Simulation summary

[r²SCAN+U] K3Cr(CO3)(PO4) (P21/m): density-of-states mass of conduction electrons = 3.6 m₀, CB effective density of states at 300 K = 1.7e+20 cm^-3, energy of the next same-spin conduction band above the lowest conduction band = 0.21 eV, ΔE from CBM to opposite-spin CBM = 0.71 eV, hole mass = 11 m₀, hole DOS effective mass = 8.8 m₀
[r²SCAN] Ca2Ag3Zn4 (Fmmm): average Bader volume of Ca = 14.5 Å3, average Bader volume of Ag = 21.5 Å3, average Bader volume of Zn = 21.0 Å3